Calculations on PuPt (space group Cmcm) with r2SCAN yield a computed band gap E_g of 0.00 eV.